First-principles data

According to r2SCAN+rVV10, Rb4Au2IBr (space group P2/m) has a shortest Rb–Au distance of 3.41 Å, a shortest Rb–Br distance of 3.47 Å and a shortest Rb–I distance of 3.56 Å.
At the r²SCAN level, Sc2In4O9 (space group P-3c1) shows a Sc-site V_zz of 1.43 ×10²¹ V/m², a Sc-site field-gradient asymmetry parameter of 0.00, a Sc quadrupolar coupling constant C_Q (absolute value) of 7.61 MHz and a maximum scandium nuclear quadrupole resonance (NQR) frequency of 1.63 MHz.
According to r²SCAN, HfTa5C6 (space group C2/m) has a calculated SOC-corrected band gap of 0.00 eV.
According to r2SCAN+rVV10, NaGaCl3 (space group P2_1/c) has a conduction-band density-of-states effective mass of 6.8 m_0, a N_C (300 K) of 4.5e+20 per cm³, an energy of the next conduction band above the lowest one of 0.00 eV, a hole effective mass of 3.0 m_0, a DOS effective mass m*_DOS (holes) of 2.9 m_0 and an effective density of states in the valence band at 300 K of 1.2e+20 per cm³.
According to r²SCAN, Ca2RhIr3Ga4 (space group P-4m2) has a reflectance at a wavelength of 450 nm of 58 %, a reflectance at a wavelength of 550 nm of 61 %, a reflectance at a wavelength of 633 nm of 61 % and a reflectance at a wavelength of 650 nm of 61 %.
At the r²SCAN level, Ni6ZnAl8 (space group R-3) shows an absorptive part of the interband relative permittivity at 0.5 eV of 32, an absorptive part of the interband relative permittivity at 0.75 eV of 21, an absorptive part of the interband relative permittivity at 1 eV of 11, an absorptive part of the interband relative permittivity at 1.25 eV of 16, an absorptive part of the interband relative permittivity at 1.5 eV of 15 and an absorptive part of the interband relative permittivity at 2 eV of 13.
At the r²SCAN level, rubidium perbromate (space group Pnma) shows a Rb-site V_zz of -1.97 ×10²¹ V/m², a Rb-site field-gradient asymmetry parameter of 0.29, a Rb quadrupolar coupling constant C_Q (absolute value) of 6.36 MHz, a maximum rubidium nuclear quadrupole resonance (NQR) frequency of 3.23 MHz, a Br-site V_zz of 0.50 ×10²¹ V/m² and a Br-site field-gradient asymmetry parameter of 0.58.
At the r²SCAN level, BaCaPd4Sn2 (space group P-6m2) shows a mean Bader effective charge Q_B of Ba of 1.28 e, a mean Bader effective charge Q_B of Ca of 1.43 e, a mean Bader effective charge Q_B of Pd of -0.76 e and a mean Bader effective charge Q_B of Sn of 0.15 e.
According to r²SCAN, Pd5CuAl4 (space group P4/mmm) has a Cu-site V_zz of 0.53 ×10²¹ V/m², a Cu-site field-gradient asymmetry parameter of 0.00, a Cu quadrupolar coupling constant C_Q (absolute value) of 2.84 MHz and a maximum copper nuclear quadrupole resonance (NQR) frequency of 1.42 MHz.
According to r²SCAN, Ca2LuTaO6 (space group P21/c) has a calculated E_g of 4.4 eV.
According to r2SCAN+U, SrNi2(AsO4)2 (space group R-3) has a conduction-band density-of-states effective mass of 0.41 m_0, a N_C (300 K) of 6.7e+18 per cm³, a separation between the lowest conduction band and the next one of the same spin of 0.52 eV, a hole effective mass of 6.9 m_0, a DOS effective mass m*_DOS (holes) of 5.8 m_0 and an effective density of states in the valence band at 300 K of 3.5e+20 per cm³.
According to r²SCAN, Ca3Pt7Ga2 (space group R-3m) has a C11 of 234 GPa, a C12 of 90.8 GPa, a C13 of 95.0 GPa, a C33 of 262 GPa, a C44 of 49.7 GPa and a C14 of 11.8 GPa.